First-principles data

r2SCAN predicts that a Zn atom (neighbours O at 1.90, 1.93, 1.98 and 2.03 Å; nearest metal Ga at 2.99 Å; 2.45 Å from the defect) at interstitial H (charge +1; as a hydroxyl; nearest metals Ga at 2.3 Å, Zn at 2.5 Å, Zn at 2.5 Å, In at 2.6 Å and Zn at 2.7 Å) in InGaZnO₄ in the amorphous state (remark: not checked against measurements; a learned potential made the glass; without the cell's charged background, about 0.2 eV higher per unit of positive charge; with the core hole its sign may differ) has a Zn 1s BE shift (initial state only) vs. mean Zn BE of the defect-free film of -0.04 eV and an initial-state zinc 1s core-electron binding energy minus that of the same atom without the defect of 0.37 eV.